ordered Ta$_{0.5}$Nb$_{0.5}$N (space group P$\bar{6}$m2, #187) by PET-MAD-S 1.6 (machine-learned potential) -> total energy with respect to the P$\bar{6}$2m-ordered phase 2.584 meV/atom
CrN$_2$W (space group P$\bar{6}$m2, #187) by rSCAN (remark: doubtful: it includes the strain energy of another functional's geometry) -> total energy with respect to the P$\bar{6}$2m-ordered phase 83.84 meV/atom
Ag$_3$As$_2$Ca$_3$P (space group P$\bar{6}$, #174) by HSEsol (remark: doubtful: it includes the strain energy of another functional's geometry) -> total energy with respect to the P$\bar{6}$2m-ordered phase -5.986 meV/atom